DFT results

With HSE06 (partly with r2SCAN force constants) + T-matrix and Boltzmann transport, we obtain for a Co_In center in rhombohedral ZnInGaO4 in No. 160 (ordered structure, charge state +1, 1 unpaired electron, free-carrier scattering neglected, defect concentration 1 × 10²⁰ cm⁻³, 300 K, RTA) (remark: the same calculation in r2SCAN missed its lab check on dopants that give free carriers; the defect's scattering is probably a little low; leaves out scattering by the defect's spin or reorientation; the change in the bonds probably reaches beyond the atoms calculated; the real, disordered material conducts heat much less well) a phonon frequency at 50% thermal conductivity accumulation of 1.7 THz and a cutoff phonon mean free path for 50% accumulation of κ_lat of 190 nm.